DFT results

| Formula | Space group | Case | Theory | Remark | Result | lab value |
|---|---|---|---|---|---|---|
| Ag₅Sn | #189 | under biaxial strain of -2% in the (0001) plane | r2SCAN | - | lowest optical phonon at the zone centre (negative if imaginary) 57.11 cm⁻¹ | - |
| CsI2 | C2/m | +6.75% shear strain between [010] and [100] | HSEsol | - | lowest optical phonon at the zone centre (negative if imaginary) 11.26 cm⁻¹ | - |
| Pb4SnS3Se2 | Imm2 | - | PET-OMAD-S (machine-learned potential) | - | lowest optical phonon at the zone centre (negative if imaginary) -88.45 cm⁻¹ | - |
| BaCa₂OP₂Sr | #107 | uniaxial strain ε = +0.5% along [001] | r2SCAN | - | lowest optical phonon at the zone centre (negative if imaginary) 81.85 cm⁻¹ | - |
| ReV₃ | #123 | - | PET-OMat-S (machine-learned potential) | - | lowest optical phonon at the zone centre (negative if imaginary) 147.9 cm⁻¹ | - |
| BaO | P63/mmc | at 6 GPa | r2SCAN | - | lowest optical phonon at the zone centre (negative if imaginary) 59.85 cm⁻¹ | - |
| rutile-type O₂Zr | #136 | at 6 GPa | PET-OMat-S (machine-learned potential) | - | lowest optical phonon at the zone centre (negative if imaginary) 36.31 cm⁻¹; mean lattice thermal conductivity at 300 K 16.20 W/(m K); lattice thermal conductivity across the c axis at 300 K 14.30 W/(m K); lattice thermal conductivity along the c axis at 300 K 20.02 W/(m K); mean lattice thermal conductivity at 300 K with a single isotope of each element 16.41 W/(m K) | O2Zr (cubic fluorite, Fm-3m) at ambient pressure: thermal conductivity = 2.09 W/(m K); O2Zr (phase not stated) at ambient pressure: thermal conductivity = 0.0195 W/(cm K) (ceramic, 298 K), thermal conductivity = 2 W/(m K) (ceramic, stabilised) |
| CuHf₃Zn₂ | #123 | - | MACE-MPA-0 (machine-learned potential) | - | lowest optical phonon at the zone centre (negative if imaginary) 70.88 cm⁻¹ | - |
| Ni2Ga2Pb | P-3m1 | - | r2SCAN | - | lowest optical phonon at the zone centre (negative if imaginary) 76.74 cm⁻¹ | - |
| MgIr2Ga | P4/mmm | - | PBEsol | - | lowest optical phonon at the zone centre (negative if imaginary) 84.77 cm⁻¹ | - |
| CrGeS₂ | #166 | lattice fixed to that of CrSnS₂ | MACE-MPA-0 (machine-learned potential) | - | lowest optical phonon at the zone centre (negative if imaginary) -142.1 cm⁻¹ | - |
| Cs₂H₆Sn | #164 | - | r2SCAN | - | lowest optical phonon at the zone centre (negative if imaginary) 55.20 cm⁻¹ | - |
| Ba₂FInO₃ | #129 | under biaxial strain of +2% in the (001) plane | r2SCAN | - | lowest optical phonon at the zone centre (negative if imaginary) 41.21 cm⁻¹; mean electronic relative permittivity 3.620; long-wavelength refractive index (mean over directions) 1.903; birefringence (extraordinary less ordinary index) -0.051 | - |
| Al3GaSb2Bi2 | Fmm2 | -2% uniaxial strain along [010] | PET-OMat-S (machine-learned potential) | - | lowest optical phonon at the zone centre (negative if imaginary) 49.65 cm⁻¹ | - |
| Bi₂S₂Te | #12 | - | PET-OMat-S+D3(BJ) (machine-learned potential) | - | lowest optical phonon at the zone centre (negative if imaginary) 45.57 cm⁻¹ | - |
| H3OBr | R3m | - | rVV10 | doubtful: it relaxed to a cell whose proportions differ from the given one's by over 8% | lowest optical phonon at the zone centre (negative if imaginary) 155.8 cm⁻¹ | - |
| CoLi₂O₂S₂Sr₂ | #139 | - | MACE-MPA-0 (machine-learned potential) | doubtful: it relaxed to a cell whose proportions differ from the given one's by over 8% | lowest optical phonon at the zone centre (negative if imaginary) 77.69 cm⁻¹ | - |
| Ga₅Sb₃Se₃ | #25 | - | r2SCAN | - | lowest optical phonon at the zone centre (negative if imaginary) 38.83 cm⁻¹; mean lattice thermal conductivity at 300 K 6.930 W/(m K); mean lattice thermal conductivity at 300 K with a single isotope of each element 7.047 W/(m K) | - |
| CdPd₂Pt | #123 | - | r2SCAN | - | lowest optical phonon at the zone centre (negative if imaginary) 110.8 cm⁻¹ | - |
| CuNTi₂Zr | #123 | - | HSE06 | - | lowest optical phonon at the zone centre (negative if imaginary) 103.8 cm⁻¹ | - |
| La2RhNi2 | Immm | - | PBEsol | - | lowest optical phonon at the zone centre (negative if imaginary) 83.09 cm⁻¹; electron-phonon coupling constant λ 0.897; electrons' mean free path at 300 K 2.262 nm | - |
| high-temperature tetragonal NbO₅P | - | biaxially strained by +1.6% in the (100) plane, cell otherwise fixed | r2SCAN | - | lowest optical phonon at the zone centre (negative if imaginary) 65.86 cm⁻¹ | - |
| Ba3P2O2Se6 | P-3m1 | - | r2SCAN | - | lowest optical phonon at the zone centre (negative if imaginary) -31.17 cm⁻¹; mean electronic relative permittivity 4.612; long-wavelength refractive index (mean over directions) 2.147 | - |
| RhSn₂ | #140 | under biaxial strain of +2% in the (110) plane | MACE-MPA-0 (machine-learned potential) | - | lowest optical phonon at the zone centre (negative if imaginary) 79.18 cm⁻¹ | - |